Computed values

## monoclinic HfO2 in P21/c, interstitial N next to interstitial N, charge -1, spin 1/2, about Ci symmetry, nucleus: O with 3 Hf at 2.06 to 2.11 Å and 1 N at 2.34 Å, 2.34 Å from the atom with the most spin, mean of 2 alike
r2SCAN on HSE06 geometries results
quadrupole coupling eQVzz/h of ¹⁷O: 2.15 MHz
net spin on the atom (in its Voronoi cell): 0.027 electrons

## HfSiO4 in I41/amd, vacancy of O next to a vacancy of O, charge +1, spin 1/2, about C2v symmetry, nucleus: O with 1 Si at 1.65 Å and 2 Hf at 2.10 to 2.25 Å, 3.81 Å from the atom with the most spin, mean of 2 alike
PBEsol on HSE06 geometries results
remark: the sign means little, as η is near 1
quadrupole coupling eQVzz/h of ¹⁷O: 3.14 MHz

## monoclinic ZrHfO₄ in Pc, interstitial O, polar orthorhombic phase, Hf and Zr in alternate (001) planes, charge +1, spin 1/2, about C1 symmetry, nucleus: O with 1 O at 1.31 Å, 2 Zr at 2.15 to 2.22 Å and 1 Hf at 2.86 Å, part of the defect, 1.31 Å from the atom with the most spin
r2SCAN on HSE06 geometries results
remark: this charge is never the stable one
quadrupole coupling eQVzz/h of ¹⁷O: -14.5 MHz
net spin on the atom (in its Voronoi cell): 0.326 electrons

## monoclinic ZnGaInO₄ in P2/m, pair made of an Al-on-Zn substitution and interstitial O, Ga and Zn ordered in rows, charge 0, spin 1/2, about C1 symmetry, nucleus: O with 1 Al at 1.82 Å, 1 Ga at 1.82 Å, 1 O at 2.05 Å and 1 Zn at 2.24 Å, part of the defect, 2.05 Å from the atom with the most spin
r2SCAN on HSE06 geometries results
remark: this charge is never the stable one; the sign means little, as η is near 1
quadrupole coupling eQVzz/h of ¹⁷O: -5.20 MHz

## alpha-quartz SiO₂ in P3₂21, pair made of a C-on-Si substitution and an interstitial Cu atom, charge +2, spin 1/2, about C1 symmetry, nucleus: O with 1 Si at 1.61 Å and 1 Cu at 1.80 Å, 1.8 Å from the atom with the most spin
r2SCAN on HSE06 geometries results
remark: the sign means little, as η is near 1
quadrupole coupling eQVzz/h of ¹⁷O: -4.88 MHz

## alpha-Al2O3 in R-3c, P on Al's site, charge -3, spin 1/2, about C1 symmetry, nucleus: O with 4 Al at 1.83 to 2.00 Å, 2.82 Å from the atom with the most spin
r2SCAN on HSE06 geometries results
remark: this charge is never the stable one
quadrupole coupling eQVzz/h of ¹⁷O: 2.07 MHz
net spin on the atom (in its Voronoi cell): 0.062 electrons

## wurtzite ZnO in P63mc, As on O's site, charge 0, spin 1/2, about Cs symmetry, nucleus: O with 4 Zn at 1.96 to 1.98 Å, 3.32 Å from the atom with the most spin, mean of 2 alike
r2SCAN on HSE06 geometries results
quadrupole coupling eQVzz/h of ¹⁷O: -0.94 MHz
net spin on the atom (in its Voronoi cell): 0.032 electrons

## bixbyite In₂O₃ in Ia3̄, pair made of a N-on-O substitution and an interstitial H atom, charge +1, spin 1/2, about C1 symmetry, nucleus: O with 4 In at 2.12 to 2.23 Å, 2.89 Å from the atom with the most spin
HSE06 results
remark: this charge is never the stable one; the sign means little, as η is near 1
quadrupole coupling eQVzz/h of ¹⁷O: -2.14 MHz
field-gradient asymmetry η: 0.92